1. rhombohedral NaBH4 (R3m): DFT-r2SCAN net spin moment 0.00 μ_B/atom
2. hexagonal LiBC (P63/mmc): r2SCAN+rVV10 calculated min. direct gap 1.60 eV
3. tetragonal RuCaGe (P4/nmm): DFT-PBEsol PBEsol temperature derivative of pressure at constant volume and 300 K 1.76 MPa/K
4. tetragonal Cu3RbO4 (P4/mmm): DFT-HSE06 calculated band gap Eg 2.28 eV
5. BaGaSnH (P3m1): DFT-PBE calculated band gap Eg 0.10 eV
6. LiMn5O10 (Cm): r2SCAN+U maximum on-site magnetic moment 3.22 Bohr magnetons, saturation magnetization 0.99 T, FM stabilisation energy against the most favourable competing order 2.4 meV per magnetic atom
7. tetragonal TiFeSbO6 (P42nm): r2SCAN+U formation enthalpy -2.22 eV per atom
8. hexagonal PbCa2Cl6 (P-6): DFT-r2SCAN net spin moment 0.00 μ_B/atom